Simulation summary

## NaCuC2 (sodium copper carbide) (P4/mmm)
DFT-HSE06 results
volume: 17.8 Å³ per atom

## intermetallic MnPtPdCu (F-43m)
PET-OMat-S (machine-learned potential) results
remark: not the ground state
lowest optical phonon at the zone centre (negative if imaginary): 125.5 cm⁻¹

## ordered Sn0.25Si0.75S2 (C2), same cell size and shape as SnSi3Se8
DFT-r2SCAN results
theoretical smallest direct gap: 2.676 eV

## intermetallic Ru2Ir4CoCu (C222)
MACE-MPA-0 (machine-learned potential) results
energy of formation: 0.09 eV per atom